BiIn2SbTe6, neutral In-on-Te antisite (In_Te) (site 4 of 6) in a sheet, 20-atom cell, μ_i = μ_i(pure element) / DFT (LDA) (remark: doubtful: it includes the strain energy of another functional's geometry) / ΔE_f 1.56 eV
RuRh2 (space group P-3m1), neutral H interstitial defect (H_i), in the ruthenium-rich limit, using a cell of 27 atoms / DFT (LDA) (remark: doubtful: it includes the strain energy of another functional's geometry) / ΔE_f -0.28 eV
Mg2WRh3 (space group P4/mmm), neutral W-on-Mg antisite (W_Mg), 24-atom cell, μ_i = μ_i(pure element) / optPBE-vdW (remark: doubtful: it includes the strain energy of another functional's geometry) / ΔE_f 0.58 eV
TiFeSi (space group P-62m), neutral Si-on-Ti antisite (Si_Ti), 27-atom cell, μ_i = μ_i(pure element) / DFT (PBEsol) / ΔE_f 1.94 eV
Ca4GaSb (space group P4/mmm), neutral Sb vacancy (V_Sb), 24-atom cell, μ_i = μ_i(pure element) / SG4 (remark: doubtful: it includes the strain energy of another functional's geometry) / ΔE_f 3.28 eV
Al7As4Sb3 (space group Cm), neutral Sb-on-As antisite (Sb_As) (site 1 of 4), 28-atom cell, μ_i = μ_i(pure element) / DFT (LDA) (remark: doubtful: it includes the strain energy of another functional's geometry) / ΔE_f 0.47 eV
ZnMnAsO (space group P4/nmm), neutral native O interstitial (O_i), 32-atom cell, μ_i = μ_i(pure element) / hybrid DFT (HSE06) (remark: doubtful: it includes the strain energy of another functional's geometry) / ΔE_f 0.44 eV
Sn8Ge2S9Se (space group P1), neutral S-on-Sn antisite (site 5 of 8), 40-atom cell, from the pure elements / DFT (LDA) (remark: doubtful: it includes the strain energy of another functional's geometry) / ΔE_f 1.79 eV
La10Sn3Sb3 (space group P-62m), neutral La vacancy (V_La) (next to 10 La, 3 Sb and 2 Sn), 32-atom cell, μ_i = μ_i(pure element) / DFT (PBEsol) / ΔE_f 2.42 eV
InAl8 (space group I4/mmm), neutral In-on-Al antisite (In_Al) (next to 10 Al and 2 In), in the aluminum-rich limit, using a cell of 27 atoms / hybrid DFT (HSE06) (remark: doubtful: it includes the strain energy of another functional's geometry) / ΔE_f -0.03 eV
LaScO3 (space group P-6m2), neutral O vacancy (V_O), 45-atom cell, μ_i = μ_i(pure element) / DFT (r2SCAN) / ΔE_f 5.86 eV
SrCa2Pd2 (space group P4/mbm), neutral Sr vacancy (V_Sr), 30-atom cell, μ_i = μ_i(pure element) / SevenNet-l3i5 (machine-learned potential) / ΔE_f 0.87 eV
WC-type ZrSe, neutral O interstitial defect (O_i), in the selenium-rich limit, using a cell of 54 atoms / r²SCAN+rVV10 / ΔE_f -4.10 eV
TaRuPtPd (space group Pmmm), neutral Pt-on-Ta antisite (Pt_Ta), 32-atom cell, μ_i = μ_i(pure element) / MACE-MPA-0 (machine-learned potential) / ΔE_f 2.27 eV
HfAuAl (space group P-6m2), neutral Al-on-Au antisite (Al_Au), 36-atom cell, μ_i = μ_i(pure element) / SCAN+rVV10 (remark: doubtful: it includes the strain energy of another functional's geometry) / ΔE_f 0.90 eV
La5Pb3S (space group P63/mcm), neutral N interstitial defect (N_i), 36-atom cell, μ_i = μ_i(pure element) / hybrid DFT (HSE06) (remark: doubtful: it includes the strain energy of another functional's geometry) / ΔE_f -0.87 eV